Calculated properties

GaPtZr (Pnma, orthorhombic), (201) surface plane by r2SCAN -> E_vac − EF 3.94 eV
Fe2CoGe (Pmmn), (011) surface by r2SCAN -> E_vac − EF 4.35 eV
Be₃Ni₄Ge (P4/mmm, tetragonal), (112) surface plane, without spin polarization by r²SCAN+rVV10 -> E_vac − EF 5.11 eV
Y2BiO2 (I4/mmm), (105) surface by r²SCAN+rVV10 -> E_vac − EF 3.76 eV
LaNi2Si (Cmcm), (150) surface, no spin by r2SCAN -> E_vac − EF 3.45 eV
SnSc₅ (Cmmm, orthorhombic), (131) surface plane by r2SCAN -> E_vac − EF 3.68 eV
Pt₂CoFe (P4/mmm, tetragonal), (110) surface plane by r2SCAN -> E_vac − EF 4.67 eV
Ga₁₆Ir₇Ti₆ (Fm3̄m, cubic), (100) surface plane by r2SCAN -> E_vac − EF 4.57 eV
Nb2S (C2/m), (001) surface by r²SCAN+rVV10 -> E_vac − EF 3.67 eV
La2IrGe2 (C2/m), (20-1) surface by r2SCAN -> E_vac − EF 2.28 eV
Au₂La (Imma, orthorhombic), (121) surface plane by PBEsol -> E_vac − EF 3.38 eV
ZnPt₅Si (P4/mmm, tetragonal), (112) surface plane by r2SCAN -> E_vac − EF 5.27 eV
Ga₂Ag₄Ba (Cmmm, orthorhombic), (010) surface plane by r2SCAN -> E_vac − EF 1.94 eV
CuPdCa (Imma, orthorhombic), (103) surface plane by r2SCAN -> E_vac − EF 3.19 eV
HfAsTe (Immm), (010) surface by r2SCAN -> E_vac − EF 4.93 eV
WNbSi (Pnma, orthorhombic), (112) surface plane by r2SCAN -> E_vac − EF 4.48 eV